Computed values

Compound; Symmetry; Case; Theory; Result
hexagonal Hf₃Co₂In₃(112̄0) surface; P6̄2m; no spin; DFT (PBEsol); specific surface energy 1.75 J/m²
cubic MgHf₃N₄; Pm3̄m; -; r2SCAN meta-GGA; volume per atom 11.3 Å^3/atom
ZrTaSb; I4/mmm; -; r2SCAN meta-GGA; "imaginary part of the interband dielectric function averaged over 800–2500 nm 29.8; spectrally averaged (700–1350 nm) volume-normalised absorption of a small nanosphere in water 5.1 μm² per μm³; spectrally averaged (400–700 nm) volume-normalised absorption of a small nanosphere in water 15.0 μm² per μm³"
Sc4PtZn3; Pmmm; -; r2SCAN meta-GGA; "calculated density 6.52 g/cm3; ΔE vs. competing phases 3 meV per atom; cohesive energy 3.93 eV atom⁻¹; DOS at EF 0.57 per eV per atom"